First-principles data

crystal, symmetry, functional, remark, energy difference ΔE with respect to the Pmmn phase [meV per atom]
Ta2O5 (ditantalum pentoxide), "Cmmm, #65", MACE-MPA-0 (machine-learned potential), -, 0.00
ordered Hf0.5Zr0.5O2, "P2_1/c, #14", optB86b-vdW, doubtful: it includes the strain energy of another functional's geometry, 25.46
CoSi (cobalt monosilicide), "P6_3/mmc, #194", r2SCAN meta-GGA, doubtful: it includes the strain energy of another functional's geometry, 554.9